Calculated properties

With transition-state theory with Eckart tunneling on ωB97M-V//ωB97X-D3(BJ), we obtain for the gas-phase protolysis Mo(CH2CHCH2)Cp(CO)2 + N2H4 → Mo(CH2CHCH2)(NH2NH)(CO)2 + CpH (remark: this method missed its lab check on rates) a log10(k$_∞$/cm³ molecule⁻¹ s⁻¹) at 100 °C of -35.8, a log10(k$_∞$/cm³ molecule⁻¹ s⁻¹) at 200 °C of -31.4, a log10(k$_∞$/cm³ molecule⁻¹ s⁻¹) at 300 °C of -28.5 and a log10(k$_∞$/cm³ molecule⁻¹ s⁻¹) at 400 °C of -26.4.